a-Si3N4 with 4.3 NH2/nm² and 4.3 NH/nm², reaction NH2* + Si(nBu)(OH)3 → C4H11O3Si* + NH3 (Si(nBu)(OH)3 = butyltrihydroxysilane), surface cell area 1.16 nm², p = 10 Pa | transition-state theory on r2SCAN+rVV10 (remark: this method missed its lab check on sticking probabilities; its edge-sharing tetrahedra may be unusually reactive; one patch of a glass that a learned potential made; the slab has a lower form; with estimated vibrations) | activation energy of the reaction from the adsorbed state, from the local Arrhenius slope at 250 °C: 1.11 eV | log10 of the pre-exponential factor for the reaction from the adsorbed state in s⁻¹ at 250 °C: 12.3 | log k (base 10, k in s⁻¹) for the surface reaction from the adsorbed state at 250 °C: 1.6 | log10(k_−1/s⁻¹) for the reverse step at 250 °C: -0.9 | log10 of the reactive sticking probability at 250 °C: -5.6
gas-phase reaction ZrCl3(NH2) → ZrCl2(NH2) + Cl | CCSD(T)//PBE0-D3(BJ) (remark: not checked against measurements) | bond-breaking enthalpy at 298 K: 475.4 kJ mol⁻¹
2H-WS2, Ni in an interstitial position | hybrid DFT (HSE06) | d_min(Ni–S), q = +1: 2.15 Å
HCl* on Si-terminated tetragonal MoSi2(112) with O* preadsorbed at 14.5 nm⁻², supercell area of 1.24 nm² | rev-vdW-DF2 (remark: the surface itself rearranges; the layer has a lower arrangement that the search missed; may include a further rebuilding of the surface) | d(Cl–H) in the adsorbate: 1.30 Å
gaseous SiF2I2, at 10 Pa with 100 Pa N2 as the bath gas | unimolecular rate theory on r2SCAN-D4//PBE0-D3(BJ) (remark: the same calculation in ωB97M-V missed its lab check on main-group rates) | log10(k_max / s⁻¹) for total one-step unimolecular decomposition at 100 °C, with k_max an upper bound: -25.0 | log10(k_max / s⁻¹) for total one-step unimolecular decomposition at 200 °C, with k_max an upper bound: -16.8 | log10(k_max / s⁻¹) for total one-step unimolecular decomposition at 300 °C, with k_max an upper bound: -11.5 | log10(k_max / s⁻¹) for total one-step unimolecular decomposition at 400 °C, with k_max an upper bound: -7.9 | temperature at which the upper bound on the total single-step unimolecular decomposition rate constant reaches 0.01 s⁻¹: 685 °C
Ir(MeCp)(cod) adsorbed on Ir(111) precovered with 5.6 NH per nm², 1.61 nm² cell, cod: 1,5-cyclooctadiene | rev-vdW-DF2 (remark: this method missed its lab check on clean surfaces; the layer has a lower arrangement that the search missed; the search may have missed a lower arrangement of the layer; it binds differently on the clean surface) | ΔΔE_ads vs. clean surface (positive = weaker binding): 0.21 eV
the reaction cyclo[C(CH2CH3)CH2CHCHCHCH]* → PhEt* + H* on Mo(110), PhEt: ethylbenzene | harmonic transition-state theory on optB88-vdW//rev-vdW-DF2 (remark: the same calculation in rev-vdW-DF2 missed its lab check on barriers) | lg(k_fwd/s⁻¹) at 200 °C: 12.8 | lg(k_fwd/s⁻¹) at 300 °C: 12.9 | lg(k_fwd/s⁻¹) at 400 °C: 13.0 | lg(k_rev/s⁻¹) at 300 °C, site-normalised, unit coverages: 3.2
bare NiSi(010), in the setting Pnma, whose b is the shortest axis, surface Ni atom (bonded to 3 Si, and to N of the adsorbate; level with the adsorbate-free surface's top heavy atom) beside intact adsorbed NO, coverage 0.89 per nm² | RPBE ΔSCF on r2SCAN+rVV10 geometries (remark: its lab check passed, but had no case like this; the thin slab distorts; the surface is metastable, as it has a lower form; its calibration, in a metal, may not carry over; at best metastable, as a reacted form is lower) | nickel 2p3/2 electron binding energy below the Fermi level after calibration against a single experimental peak: 852.68 eV